DFT results

## Mg2RhAu5 in Pbam
DFT-r2SCAN results
computed band gap in the presence of spin-orbit coupling: 0.00 eV

## Ca2FeN2 in C2/m
DFT-r2SCAN results
computed direct band gap: 0.91 eV

## CrReO4 in C2/m
r2SCAN+U results
ε″ (interband, 3 eV): 3.9
ε″ (interband, 5 eV): 4.4

## CeAm3O8 in R-3m
DFT-r2SCAN results
enthalpy of formation: -3.24 eV per atom

## SrCaMn2O6 in Pmc21
r2SCAN+U results
maximum sphere-projected spin moment: 2.51 μB
average spin splitting in the highest 1 eV of occupied states: 0.023 eV
mean spin splitting ⟨ΔEs⟩ of the empty bands (lowest 1 eV): 0.011 eV

## La2Zn3In in Fmmm
DFT-r2SCAN results
zz component of the In electric-field-gradient tensor in its principal axis system: 6.56 ×10²¹ V/m²
asymmetry parameter of the electric field gradient at In: 0.19
absolute value of eQV_zz/h at the indium nucleus: 122 MHz
position of the highest-frequency peak in the indium NQR spectrum: 20.3 MHz

## NaRe2O2F6 in C2/m
DFT-r2SCAN results
D(EF): 0.20 per eV per atom

## Tb2Mn12P7 in P-6
DFT-r2SCAN results
bulk modulus B: 89 GPa